DFT results

OH adsorbed on Rh(211) precovered with 1.7 (Cp) per nm², 1.78 nm² cell
functional: rev-vdW-DF2
remark: the search may have missed a lower arrangement of the layer
minimum bond length from adsorbed-species oxygen to surface rhodium: 2.08 Å
intramolecular O–H bond length of the adsorbed species: 0.98 Å